r²SCAN+rVV10 gives orthorhombic Cs<sub>2</sub>SnSb (space group Pmc2<sub>1</sub>) a nearest neighbours (Sn–Sb) of 2.95 Å and a nearest neighbours (Cs–Sb) of 3.77 Å.

r²SCAN gives cubic Cr<sub>3</sub>Ni (space group Pm-3n) a nearest neighbours (Cr–Cr) of 2.30 Å and a nearest neighbours (Cr–Ni) of 2.57 Å.

r²SCAN+rVV10 gives monoclinic Al<sub>2</sub>S<sub>2</sub>ICl (space group Cm) a nearest neighbours (Al–Cl) of 2.10 Å, a nearest neighbours (Al–S) of 2.30 Å and a nearest neighbours (Al–I) of 2.46 Å.

r²SCAN gives monoclinic LaCu<sub>9</sub>Zn<sub>3</sub> (space group C2/m) a nearest neighbours (Cu–Zn) of 2.42 Å, a nearest neighbours (Zn–Zn) of 2.42 Å, a nearest neighbours (Cu–Cu) of 2.45 Å and a nearest neighbours (La–Cu) of 3.10 Å.

r²SCAN gives tetragonal RuCuAl<sub>2</sub> (space group P4/mmm) a nearest neighbours (Ru–Al) of 2.55 Å and a nearest neighbours (Cu–Al) of 2.60 Å.

r²SCAN+U+rVV10 predicts that triclinic Co<sub>2</sub>PuCl<sub>8</sub> (space group P-1) has a nearest neighbours (Co–Cl) of 2.42 Å and a nearest neighbours (Pu–Cl) of 2.61 Å.

r²SCAN predicts that orthorhombic Sr<sub>3</sub>Pd<sub>2</sub>In<sub>9</sub> (space group Immm) has a nearest neighbours (Pd–In) of 2.80 Å, a nearest neighbours (In–In) of 2.91 Å, a nearest neighbours (Sr–Pd) of 3.43 Å and a nearest neighbours (Sr–In) of 3.48 Å.

r²SCAN gives Pd8AlSe2 (space group C2/m) a nearest neighbours (Pd–Se) of 2.46 Å and a nearest neighbours (Pd–Al) of 2.53 Å.